Calculated properties

Compound & Case & Functional & Remark & ΔE$_{rel}$ at q = -2, initial geometry q = -3 [eV] & Huang–Rhys factor on the q = -2 potential energy surface, starting from the q = -3 structure & Effective phonon energy ħΩ in charge state -2, along the -2/-3 configuration coordinate [meV] & ΔE$_{rel}$ at q = -3, initial geometry q = -2 [eV] & Huang–Rhys factor on the q = -3 potential energy surface, starting from the q = -2 structure & Effective phonon energy ħΩ in charge state -3, along the -2/-3 configuration coordinate [meV] \\
\hline
m-HfO$_2$ & point defect N$_{\mathrm{i}}$, spin magnetic moments of 1 and 0 μB in charge states -2 and -3, respectively & DD-r2SCAN & one charge is never the lowest (negative U); the same atoms are lower as another defect; such values missed their lab check & 1.89 & 82 & 20 & 1.88 & 77 & 21 \\